DFT results

Q: What does PBEsol give for Pb3SnSeTe3 (P4/mmm)?
A: The formation energy is -0.4 eV per atom.

Task: estimate the PBEsol result for inverse perovskite Ca3SnO.
Answer: highest zone-centre vibration of the computed cell 346.6 cm⁻¹